compound & symmetry & method & result \\
\hline
NbCo₅Ga₄ & P4/mmm, no. 123 & r²SCAN & ΔH_f -0.18 eV atom⁻¹ \\
CsZnRhF₆ & Imma, no. 74 & r2SCAN shifted to the HSE06 gap & real part of the refractive index for E ∥ a at 589 nm 1.68; refractive index at 589 nm for light polarized along b 1.63; n_c(589 nm) 1.62 \\
Ba6In2O & Fm-3m & r²SCAN & 5p-projected electron count per Ba site in the occupied bands 5.9; E_F-referenced center of mass of the occupied Ba 5p partial DOS -14.39 eV; 5s-projected electron count per In site in the occupied bands 1.7; E_F-referenced center of mass of the occupied In 5s partial DOS -4.60 eV; 5p-projected electron count per In site in the occupied bands 3.4; E_F-referenced center of mass of the occupied In 5p partial DOS -0.56 eV \\
La₂Ir₂Pt₂P₃ & I4̄m2, no. 119 & r²SCAN & volume-normalised absorption cross-section of a small spherical particle in water over 400–700 nm 11 μm²/μm³; volume-normalised absorption cross-section of a small spherical particle in water over 700–1350 nm 3.9 μm²/μm³ \\
Sr₃LaAg₄ & P4/mmm, no. 123 & r²SCAN & density of states at the Fermi level 0.86 per eV per atom \\
In₃S₄ & R3̄m, no. 166 & r2SCAN+rVV10 & ΔH_f -0.71 eV atom⁻¹ \\
Y₆Bi₂Sb₃Te & C2/m, no. 12 & r2SCAN+rVV10 & R(450 nm) 39 %; R(550 nm) 39 %; R(633 nm) 38 %; R(650 nm) 38 % \\
Ta₂S₈At & I422, no. 97 & r2SCAN+rVV10 & principal EFG component V_zz at the At site -45.4 ×10²¹ V/m²; EFG asymmetry (At) 0.00 \\